{"formula": "Ge1 Ir3 Si2 Ti3", "sg": "P-6", "xc": "BLYP", "density of states within about 0.2 eV of the Fermi level [states/eV per atom]": 0.755}
{"formula": "Al2 As6 Ga3 In1", "sg": "C2", "case": "under +3.6% shear between [001] and [010]", "xc": "PET-OMat-S+D3(BJ) (machine-learned potential)", "energy relative to the unstrained cell [meV/atom]": 4.599, "shear stress [GPa]": 1.720}